Calculated properties

Within r2SCAN meta-GGA, MgSc2Zn16 in R3m is found to have a closest Zn–Zn contact distance of 2.48 angstrom, a distance between the nearest magnesium and zinc atoms of 2.69 angstrom and a distance between the nearest scandium and zinc atoms of 2.89 angstrom. Within r²SCAN+rVV10, BiBr6CsCu in P1 is found to have a distance between the nearest copper and bromine atoms of 2.43 angstrom, a distance between the nearest bismuth and bromine atoms of 2.72 angstrom and a distance between the nearest cesium and bromine atoms of 3.72 angstrom.